Computed values

| Formula | Symmetry | Case | Theory | Remark | Result | expt. |
|---|---|---|---|---|---|---|
| (110)-oriented polar orthorhombic HfO<sub>2</sub> surface | Pca2<sub>1</sub> | 7.2 Å thin film | HSE06 hybrid DFT | - | E<sub>vac</sub> − E<sub>VBM</sub> 6.7 eV | - |
| Sn4S4TeSe3 | Pm | - | r2SCAN+D3(BJ) | - | D<sub>calc</sub> 5.232 g/cm3; average nearest-neighbor distance ⟨d<sub>NN</sub>⟩ 2.640 Å; cell parameter a 6.520 Å; cell length b 3.783 Å; length of lattice vector c 12.45 Å; β angle of the conventional unit cell 90.58 ° | - |
| CoPt<sub>3</sub> | - | slab cut parallel to the (111) plane, thickness: approx. 11 Å | PBEsol+SOC | - | D(E) averaged from about 0.2 eV below to about 0.2 eV above E<sub>F</sub> 1.427 states/eV per atom; largest on-site spin moment 1.969 μ_B; largest orbital moment magnitude on any atom 0.076 μ_B | - |
| rhombohedral AlCu<sub>2</sub>PtSc<sub>4</sub> | R-3m | Ag-for-Cu substitution (AgCu), 1 out of 8 | MS-PBEl | doubtful: it includes the strain energy of another functional's geometry | substitution energy E<sub>sub</sub> -0.1 eV | - |
| TlCuF3 | I4/mcm | neutral Cu vacancy, 30-atom cell, from the pure elements | PET-MAD-S 1.6 (machine-learned potential) | - | defect formation energy 2.0 eV | - |
| D022 MoNi<sub>3</sub> | - | - | GGA-PBEsol | - | D(E) averaged from about 0.4 eV below to about 0.4 eV above E<sub>F</sub> 0.784 states/eV per atom | - |
| rhombohedral AgAl<sub>4</sub>Cu<sub>2</sub> | R-3m | - | HSE06 hybrid DFT | doubtful: it includes the strain energy of another functional's geometry | enthalpy of formation 0.0 eV per atom | - |
| (001)-oriented monoclinic O<sub>3</sub>SiV surface | C2/c | 5.0 Å thin film | HSE03 | not the ground state | electron affinity χ 3.7 eV | - |
| rock-salt CNb | - | - | GGA-PBEsol | - | cell parameter a 4.448 Å | a = 4.449 Å (cubic close-packed) |
| orthorhombic As<sub>3</sub>Ni<sub>4</sub>PYb<sub>2</sub> | Amm2 | - | MACE-MPA-0 (machine-learned potential) | - | polycrystalline transverse sound velocity 2.285 km s⁻¹; θ<sub>D</sub> from elastic constants 303.7 K | - |
| tetragonal NbTaTi | I4mm | - | r2SCAN meta-GGA | - | enthalpy of formation 0.1 eV per atom | - |
| (110)-oriented tetragonal GaPt<sub>2</sub>SbZr<sub>2</sub> surface | I-42d | 6.6 Å thin film | HSE06 hybrid DFT | - | calculated band gap 0.0 eV | - |
| hexagonal B<sub>6</sub>HfZr<sub>2</sub> | P6/mmm | Ta-for-Zr substitution (TaZr), 1 out of 12 | r2SCAN meta-GGA | - | D(E) averaged from about 0.4 eV below to about 0.4 eV above E<sub>F</sub> 0.114 states/eV per atom | - |
| FeNb2Te6 | C2/m | - | rVV10 | - | enthalpy of formation -0.2 eV per atom | - |
| Ru2Pt5AgAl7 | Cm | - | OFR2 | doubtful: the cells may differ in a second way, such as a distortion that only some of them made, so their differences needn't come from the stated change | D(E) averaged from about 0.4 eV below to about 0.4 eV above E<sub>F</sub> 0.607 states/eV per atom | - |
| hexagonal Al<sub>3</sub>Hf<sub>4</sub> | P6/mmm | Y-for-Hf substitution (YHf) (14-fold site), doped with 6.25% yttrium and biaxially strained by +3% in the (0001) plane | GGA-PBEsol | - | D(E) averaged from about 0.4 eV below to about 0.4 eV above E<sub>F</sub> 0.529 states/eV per atom | - |
| tetragonal AlH<sub>5</sub>K<sub>2</sub> | P4/mmm | neutral vacancy on the H sublattice (VH) (2-fold site), pure-element reservoirs, 32-atom supercell | r2SCAN+D3(BJ) | - | defect formation energy 1.4 eV | - |
| tetragonal Ca<sub>2</sub>Zn<sub>3</sub> | P4/mbm | - | SevenNet-0 (machine-learned potential) | doubtful: it relaxed to a cell whose proportions differ from the given one's by over 8% | C<sub>44</sub> 21.90 GPa; Poisson's ratio from the Hill-averaged bulk and shear moduli 0.363; isotropic aggregate V<sub>P</sub> 3.596 km s⁻¹; polycrystalline transverse sound velocity 1.666 km s⁻¹; θ<sub>D</sub> from elastic constants 194.8 K | - |
| rhombohedral Al<sub>3</sub>CuTi<sub>4</sub> | R3m | - | GGA-PBEsol | - | D(E) averaged from about 0.2 eV below to about 0.2 eV above E<sub>F</sub> 0.799 states/eV per atom | - |
| monoclinic S<sub>3</sub>Sc<sub>5</sub>Se<sub>2</sub>Si | C2/m | - | MACE-MPA-0 (machine-learned potential) | - | cell volume per atom 21 Å³ per atom | - |
| monoclinic CGe<sub>2</sub>Si<sub>4</sub>Sn | Cm | - | r2SCAN meta-GGA | - | enthalpy of formation 0.3 eV per atom | - |
| hexagonal Rh<sub>3</sub>W | P6<sub>3</sub>/mmc | Sr-for-Rh substitution (SrRh), 1 out of 18 | GGA-PBEsol | - | D(E) averaged from about 0.4 eV below to about 0.4 eV above E<sub>F</sub> 0.773 states/eV per atom | - |
| tetragonal AgAlCd<sub>2</sub>S<sub>4</sub> | I-42m | - | GGA-PBEsol | without LO-TO splitting | highest Γ-point phonon frequency 422 1/cm | - |
| trigonal InSiTe<sub>3</sub> | P-31m | Tl-for-Si substitution (TlSi), dopant: Tl, 25% | r2SCAN+D3(BJ)-ATM | doubtful: the moment doesn't fit the electron count, so bands are partly filled on this k-mesh | total spin magnetic moment of the cell 0.556 μ_B; largest on-site spin moment 0.064 μ_B | - |